First-principles data

1. trigonal InSiSe3 [P-31m], phosphorus substitutional on selenium (PSe): r2SCAN+rVV10 with HSE06 band edges unpaired-spin count for q = +1 0.00, unpaired-spin count for q = 0 1, unpaired-spin count for q = -1 0.00
2. half-Heusler ScPtSb, oxygen substitutional on antimony (OSb): r2SCAN with HSE06 band edges unpaired-spin count for q = -1 0.00, unpaired-spin count for q = -2 1, unpaired-spin count for q = -3 2
3. cubic CaSc2O4 [Fd-3m], vacant scandium site (VSc): r2SCAN with HSE06 band edges unpaired-spin count for q = +3 0.00, unpaired-spin count for q = +1 0.00, unpaired-spin count for q = -2 1, unpaired-spin count for q = -3 0.00
4. HgCd3Se4 [Pmn21], Se on Cd's site, site 2a at 0 0.83 0.5: r2SCAN+rVV10 with HSE06 band edges unpaired-spin count for q = +2 0.00, unpaired-spin count for q = +1 1, unpaired-spin count for q = 0 0.00